| Formula | Symmetry | System | Theory | Remark | Result |
|---|---|---|---|---|---|
| trigonal Ru$_2$Co(0001) surface | P$\bar{3}$m1, No. 164 | 6.3 Å thick film | DFT-LDA | - | surface energy γ 2.8 J/m2 |
| Ca3AgIn2 | P4/mmm | (110) surface, 10.5 Å film | r²SCAN | - | surface energy γ 0.6 J/m2 |
| tetragonal HfTa$_4$Nb$_5$(101) surface | P4/mmm, No. 123 | 9.7 Å thick film | PET-OMAD-S (machine-learned potential) | - | surface energy γ 2.4 J/m2 |
| tetragonal TiRhCu$_2$(100) surface | I4/mmm, No. 139 | 5.3 Å thick film | WC | - | work function φ 4.3 eV |
| cubic MgVRuCo | F$\bar{4}$3m, No. 216 | neutral Co vacancy defect (Va$_{\mathrm{Co}}$), 32-site supercell, all Δμ = 0 relative to the elemental phases | MACE-MPA-0 (machine-learned potential) | - | ΔE$_f$ 1.5 eV |
| Pt2GeSn | Pmmn | neutral Pt vacancy, 32-atom cell | HSE | - | electronic DOS in a window of about ±0.4 eV centered on the Fermi energy 0.317 states/eV per atom |
| Ta2CrS5Se | Cm | sheet, 1 layer | GGA-PBEsol | doubtful: it includes the strain energy of another functional's geometry | E$_f$ -1.0 eV atom⁻¹ |
| monoclinic Nb$_4$Au(001) surface | C2/m, No. 12 | 10.8 Å thick film | HSE | doubtful: it includes the strain energy of another functional's geometry | surface energy γ 2.3 J/m2 |
| monoclinic CuTi$_2$Si$_2$ | C2/m, No. 12 | - | GGA-PBEsol | - | E$_f$ -0.7 eV atom⁻¹ |
| monoclinic SiSTe | P2$_1$/c, No. 14 | - | LAK | - | harmonic mean of the directional hole effective masses 1.433 mₑ; 50th-percentile optical transition energy 5.842 eV |
| MgV4O8 | Pm | neutral O vacancy (site 5 of 8), 26-atom cell | r2SCAN+D3(BJ)-ATM | - | electronic DOS in a window of about ±0.4 eV centered on the Fermi energy 0.349 states/eV per atom; net spin magnetisation per cell 12 Bohr magnetons; maximum atom-resolved spin moment 1.515 Bohr magnetons |
| cubic TiW$_2$ | Fd$\bar{3}$m, No. 227 | neutral Ti on the W site (Ti$_{\mathrm{W}}$), simulation box of 24 atoms | mBEEF | - | electronic DOS in a window of about ±0.4 eV centered on the Fermi energy 0.617 states/eV per atom |